{"compound": "orthorhombic CsCuMgTe2", "space_group": "Cccm", "method": "HSE06", "calculated band gap [eV]": 2.68}
{"compound": "tetragonal SrGa2O4", "space_group": "I-4", "method": "HSE06", "calculated band gap [eV]": 4.88, "measured": "SrGa2O4 (phase not stated): optical gap 4.7 eV (optical absorption)"}
{"compound": "monoclinic CuZn4P3", "space_group": "Cm", "method": "HSE06", "calculated band gap [eV]": 0.64}
{"compound": "NaAgF2", "space_group": "R-3m", "method": "HSE06", "calculated band gap [eV]": 3.60}
{"compound": "monoclinic Pd4AuBi2", "space_group": "C2/m", "method": "r2SCAN+rVV10", "calculated band gap [eV]": 0.00}
{"compound": "trigonal Tl2ZrF6", "space_group": "P-3m1", "method": "HSE06", "calculated band gap [eV]": 5.98}
{"compound": "orthorhombic Li2IrAu", "space_group": "Imm2", "method": "r2SCAN", "calculated band gap [eV]": 0.00}
{"compound": "Ga2GeO5", "space_group": "P-1", "method": "an optimally tuned hybrid with spin-orbit coupling", "calculated band gap [eV]": 5.62}
{"compound": "Na2ZnSnSe4", "space_group": "C2", "method": "HSE06", "calculated band gap [eV]": 2.25}
{"compound": "tetragonal Sr2TaCu3P4", "space_group": "P42/mcm", "method": "r2SCAN", "calculated band gap [eV]": 0.00}
{"compound": "CaYInTe3", "space_group": "Imm2", "method": "PBE", "calculated band gap [eV]": 0.37}
{"compound": "cubic SbTeI", "space_group": "F-43m", "method": "HSE06", "calculated band gap [eV]": 1.68, "measured": "SbTeI (phase not stated): optical gap 1.25 eV (along c, light polarised E parallel to c)"}
{"compound": "tetragonal Rb2NbOCl5", "space_group": "I4mm", "method": "r2SCAN", "calculated band gap [eV]": 2.34}
{"compound": "cubic Sc2TcAl", "space_group": "Fm-3m", "method": "PBE", "calculated band gap [eV]": 0.00}
{"compound": "Rb2MnCl4", "space_group": "I4/mmm", "method": "HSE06", "calculated band gap [eV]": 5.41}
{"compound": "beta-Zn2P2O7", "space_group": "C2/m", "method": "HSE06", "calculated band gap [eV]": 5.89}
{"compound": "hexagonal NaRaP", "space_group": "P63/mmc", "method": "HSE06", "calculated band gap [eV]": 1.42}
{"compound": "monoclinic Ca4YO(BO3)3", "space_group": "Cm", "method": "HSE06", "calculated band gap [eV]": 6.25}
{"compound": "trigonal Cs2HfI6", "space_group": "P-3m1", "method": "DD-r2SCANH with spin-orbit coupling", "calculated band gap [eV]": 3.71}
{"compound": "trigonal Rb2Al2Sb2O7", "space_group": "P-3m1", "method": "HSE06", "calculated band gap [eV]": 4.64}
{"compound": "rhombohedral RbTaB6O12", "space_group": "R-3c", "method": "r2SCAN", "calculated band gap [eV]": 5.32}
{"compound": "BaAg6As2", "space_group": "P4/mmm", "method": "r2SCAN", "calculated band gap [eV]": 0.00}
{"compound": "tetragonal Rb2AgPdCl5", "space_group": "P4/mmm", "method": "r2SCAN", "calculated band gap [eV]": 0.65}
{"compound": "hexagonal KZnSb", "space_group": "P63/mmc", "method": "r2SCAN+rVV10", "calculated band gap [eV]": 1.08}